Calculated properties

According to r2SCAN, harmonic, triclinic Pb4Rb2O7 in P-1, #2 (element: Rb) has a single-axis r.m.s. atomic displacement √⟨u²⟩ of Rb at T = 298 K (r2SCAN meta-GGA) of 0.134 Å.